We ran HSE06 hybrid DFT on a (110)-oriented film of calcium triphosphide (CaP3) (slab thickness of about 11 Å) and found that its DOS near EF (about ±0.2 eV) is 0.314 states/eV per atom.
When the tetragonal MoGeSi(100) surface (P4/nmm, No. 129) (t_film = 6.8 Å) is calculated with r2SCAN meta-GGA, the DOS near EF (about ±0.2 eV) is 0.408 states/eV per atom.
We ran SG4 on the tetragonal HfTi2Ga2(100) surface (P4/mbm, No. 127) (t_film = 10.8 Å) and found that its DOS near EF (about ±0.2 eV) is 1.223 states/eV per atom.
When the rhombohedral Co2Cu2Al(10-11) surface (R-3m, No. 166) (t_film = 8.8 Å) is calculated with DFT (PBEsol), the DOS near EF (about ±0.2 eV) is 0.902 states/eV per atom and the max. atomic spin moment ms is 1.408 Bohr magnetons.
We ran DFT (PBEsol) on the monoclinic KRuPb2O6(010) surface (P21/c, No. 14) (t_film = 6.3 Å) and found that its DOS near EF (about ±0.2 eV) is 0.259 states/eV per atom, its spin polarisation near the Fermi level is -5.29 % and its max. atomic spin moment ms is 0.444 Bohr magnetons.
When the tetragonal IrNi(100) surface (I41/amd, No. 141) (t_film = 7.3 Å) is calculated with vdW-DF-C09, the DOS near EF (about ±0.2 eV) is 1.538 states/eV per atom.
When the triclinic Mg6InBi5(010) surface (P-1, No. 2) (t_film = 13.1 Å) is calculated with vdW-DF-cx, the DOS near EF (about ±0.2 eV) is 0.294 states/eV per atom.
When the orthorhombic Ni5Ga6(001) surface (Immm, No. 71) (t_film = 11.9 Å) is calculated with GAM, the DOS near EF (about ±0.2 eV) is 0.449 states/eV per atom.
When the (001) surface of FeCo5Ga6 (Immm) (12.0 Å film) is calculated with r2SCAN meta-GGA, the DOS near EF (about ±0.2 eV) is 0.562 states/eV per atom.
We ran vdW-DF3-opt1 on the monoclinic La6PtSe5(010) surface (C2/m, No. 12) (t_film = 19.1 Å) and found that its DOS near EF (about ±0.2 eV) is 0.701 states/eV per atom.
We ran r2SCAN meta-GGA on the tetragonal Fe2AlB2(101) surface (P4/mbm, No. 127) (t_film = 8.8 Å) and found that its DOS near EF (about ±0.2 eV) is 0.268 states/eV per atom, its spin polarisation near the Fermi level is 42.00 % and its max. atomic spin moment ms is 2.397 Bohr magnetons.
When orthorhombic PbCdSnTe3 (Imm2, No. 44) is calculated with r2SCAN meta-GGA, the DOS near EF (about ±0.2 eV) is 0.107 states/eV per atom.
When cubic ZrIrPdAl (F-43m, No. 216) is calculated with DFT (PBEsol), the DOS near EF (about ±0.2 eV) is 0.568 states/eV per atom and the average vF is 4.530 10⁵ m/s.
We ran HISS on the (11-20) surface of Ba2CaBiO6 (R-3) (12.3 Å film) and found that its DOS near EF (about ±0.2 eV) is 0.629 states/eV per atom.
We ran vdW-DF-C09 on the (0001) surface of Fe3Si (P63/mmc) (8.1 Å film) and found that its DOS near EF (about ±0.2 eV) is 1.169 states/eV per atom, its spin polarisation near the Fermi level is -2.80 % and its max. atomic spin moment ms is 1.971 Bohr magnetons.
We ran TM on tetragonal NbMo4Cr (P4/mmm, No. 123) and found that its DOS near EF (about ±0.2 eV) is 0.647 states/eV per atom.